Calculations on Cu_Ge in Ge (germanium) (at the measured lattice, charge -2, spin 1/2, about Cs symmetry, nucleus: Cu with 4 Ge at 2.30 to 2.35 Å, part of the defect, 2.35 Å from the atom with the most spin) with PBEsol on HSE06 geometries (remark: transition-metal guests' couplings missed their lab check; probably depends on the cell's size; sensitive to the k-mesh; much of the isotropic part may be the PAW potential's error; rough, as it's sensitive to the k-mesh; the orbital term is left out, and may be large) yield a copper-63 isotropic hyperfine parameter of -5.84 MHz.
With DD-PBE0 on HSE06 geometries, we obtain for the Cu_i-In_Hf complex in monoclinic hafnium dioxide in #14 (charge +1, spin 1/2, about C1 symmetry, nucleus: Cu with 4 O at 1.90 to 1.93 Å, 1 In at 2.51 Å and 1 Hf at 2.58 Å, part of the defect and with the most spin) (remark: transition-metal guests' couplings missed their lab check; much of the isotropic part may be the PAW potential's error; the orbital term is left out, and may be large) a copper-63 isotropic hyperfine parameter of -355 MHz.
Calculations on the N_O-Cu_Zn complex in ZnO (zinc(II) oxide) (charge +3, spin 1/2, about Cs symmetry, nucleus: Cu with 2 O at 1.81 Å and 1 N at 1.88 Å, part of the defect, 1.88 Å from the atom with the most spin) with r2SCAN on HSE06 geometries (remark: transition-metal guests' couplings missed their lab check; may be spin-contaminated; much of the isotropic part may be the PAW potential's error; the orbital term is left out, and may be large) yield a copper-63 isotropic hyperfine parameter of -54.2 MHz.
Calculations on the Cu_i-C_O complex in alpha-aluminium oxide in #167 (charge 0, spin 1/2, about C1 symmetry, nucleus: Cu with 1 C at 1.91 Å, 5 O at 2.04 to 2.10 Å and 2 Al at 2.21 to 2.23 Å, part of the defect and with the most spin) with HSE06 hybrid DFT (remark: transition-metal guests' couplings missed their lab check; much of the isotropic part may be the PAW potential's error; the orbital term is left out, and may be large) yield a copper-63 isotropic hyperfine parameter of 482 MHz.